DFT results

We ran DFT-r2SCAN on Sr2Ag5Sn3 (101) (Ibam, No. 72) and found that its vacuum work function is 3.9 eV.
When ZrMnSi (Pnma, No. 62) is calculated with DFT-r2SCAN, the energy gain of noncollinear order over the lowest collinear state is 0.0 meV per magnetic atom, the noncollinear stabilization energy with the crystal structure held fixed is 0.0 meV per magnetic atom, the noncoplanar stabilization energy relative to the most stable coplanar or collinear spin configuration is 0.0 meV per magnetic atom, the energy gain of the lowest magnetic state found (collinear or noncollinear) over the trial's own order is 0.0 meV per magnetic atom, the net magnetic moment per magnetic atom with unconstrained spin directions is 0.00 Bohr magnetons and the magnetisation μ₀M with spins free to rotate is 0.00 T.